{"compound": "CdHg3S2Te2 (11-20)", "space_group": "R3m", "system": "d_slab = 4.4 Å", "method": "r2SCAN meta-GGA", "valence band maximum below the vacuum level [eV]": 5.56}
{"compound": "Tl2PtCl6 (111)", "space_group": "Fm-3m", "system": "d_slab = 5.6 Å", "method": "HSE06 hybrid DFT", "valence band maximum below the vacuum level [eV]": 7.58}
{"compound": "chalcopyrite AgInSe2 (110)", "space_group": "I-42d", "system": "d_slab = 8.6 Å", "method": "DFT (PBEsol)", "valence band maximum below the vacuum level [eV]": 5.61}
{"compound": "PdSnSe4", "system": "sheet", "method": "MS-B86bl", "valence band maximum below the vacuum level [eV]": 5.64}
{"compound": "CaPb2Br6", "system": "selenium-on-bromine substitution (next to 3 Pb) in a sheet, site fraction 1/18", "method": "HISS", "valence band maximum below the vacuum level [eV]": 7.59}
{"compound": "K3Na3Bi2 (11-20)", "space_group": "P3m1", "system": "d_slab = 8.4 Å", "method": "r2SCAN meta-GGA", "valence band maximum below the vacuum level [eV]": 2.71}
{"compound": "Cd4ZnS4Te (100)", "space_group": "Imm2", "system": "d_slab = 8.3 Å", "method": "TM", "valence band maximum below the vacuum level [eV]": 5.16}
{"compound": "BaIrSbO6 (11-20)", "space_group": "P312", "system": "d_slab = 8.0 Å", "method": "HSE06 hybrid DFT", "remark": "doubtful: the run may have ended in a false, metastable or unconverged electronic or spin state", "valence band maximum below the vacuum level [eV]": 5.72}
{"compound": "Mg2AgInS4 (010)", "space_group": "Cm", "system": "d_slab = 10.1 Å", "method": "AM05", "valence band maximum below the vacuum level [eV]": 5.38}
{"compound": "Zn5S2SeTe2 (010)", "space_group": "Cm", "system": "d_slab = 8.1 Å", "method": "DFT-LDA", "valence band maximum below the vacuum level [eV]": 5.85}
{"compound": "Cd5S2Se2Te (010)", "space_group": "Cm", "system": "d_slab = 6.4 Å", "method": "HISS", "valence band maximum below the vacuum level [eV]": 6.47}
{"compound": "Pb3SnSe4 (010)", "space_group": "C2/m", "system": "d_slab = 10.7 Å", "method": "TASK", "valence band maximum below the vacuum level [eV]": 4.11}
{"compound": "GaBiO4 (010)", "space_group": "Cmmm", "system": "d_slab = 10.1 Å", "method": "HSE12", "valence band maximum below the vacuum level [eV]": 9.03}
{"compound": "Fr4RbBr5 (001)", "space_group": "Immm", "system": "d_slab = 12.8 Å", "method": "optPBE-vdW", "valence band maximum below the vacuum level [eV]": 5.47}
{"compound": "InCu3O2 (110)", "space_group": "Cmce", "system": "d_slab = 6.9 Å", "method": "HSEsol", "valence band maximum below the vacuum level [eV]": 5.06}
{"compound": "InAlBP3", "space_group": "P3m1", "system": "(11-20) surface, 7.4 Å film", "method": "DFT-LDA", "valence band maximum below the vacuum level [eV]": 5.43}
{"compound": "BaSr2RhO5 (100)", "space_group": "Immm", "system": "d_slab = 3.8 Å", "method": "HSE06 hybrid DFT", "valence band maximum below the vacuum level [eV]": 3.56}
{"compound": "BaZnO2", "space_group": "Pnma", "system": "(100) surface, 11.9 Å film", "method": "HISS+SOC", "valence band maximum below the vacuum level [eV]": 4.17}
{"compound": "CaMnF6 (001)", "space_group": "Fm-3m", "system": "d_slab = 12.1 Å", "method": "DFT (PBEsol)", "valence band maximum below the vacuum level [eV]": 7.84}
{"compound": "Na2UO4 (100)", "space_group": "Pbam", "system": "d_slab = 14.2 Å", "method": "r2SCAN meta-GGA", "valence band maximum below the vacuum level [eV]": 5.97}
{"compound": "Hf2ZrS4Se2", "system": "nanosheet", "method": "DFT (PBEsol)", "valence band maximum below the vacuum level [eV]": 6.00}
{"compound": "ScInSe2", "space_group": "R3m", "system": "(11-20) surface, 3.8 Å film", "method": "MVS", "valence band maximum below the vacuum level [eV]": 5.83}
{"compound": "Li2NbVSe4 (11-20)", "space_group": "P-6m2", "system": "d_slab = 8.6 Å", "method": "HSE12s", "remark": "doubtful", "valence band maximum below the vacuum level [eV]": 4.68}
{"compound": "GaAl4N5 (001)", "space_group": "Immm", "system": "d_slab = 14.4 Å", "method": "DFT-LDA", "valence band maximum below the vacuum level [eV]": 4.84}